{"compound": "Mn1 Ni1 Si2 Ti2", "space_group": "P2₁/m", "method": "r2SCAN+rVV10", "mass per unit volume [g/cm^3]": 5.48, "decomposition energy (negative if stable) [meV/atom]": 10, "energy of cohesion [eV/atom]": 5.41, "DOS at E_F [per eV per atom]": 0.41}
{"compound": "Cr1 In2 O3", "space_group": "Cm", "method": "r2SCAN+U", "mass per unit volume [g/cm^3]": 6.24, "decomposition energy (negative if stable) [meV/atom]": 147, "DOS at E_F [per eV per atom]": 0.06}
{"compound": "γ-SnF2", "space_group": "P41212", "method": "r2SCAN+rVV10", "mass per unit volume [g/cm^3]": 4.99, "energy of cohesion [eV/atom]": 4.18, "measured": "SnF2 (C2/c): cohesive energy = 3.81 eV per atom (heats of formation); SnF2 (monoclinic, C2/c): density = 4.875 g/cm³ (single crystal, 293 K, X-ray)"}
{"compound": "As2 In1 Ru1", "space_group": "P4/mbm", "method": "r2SCAN+rVV10", "mass per unit volume [g/cm^3]": 8.36, "decomposition energy (negative if stable) [meV/atom]": 231, "energy of cohesion [eV/atom]": 4.03, "DOS at E_F [per eV per atom]": 0.37}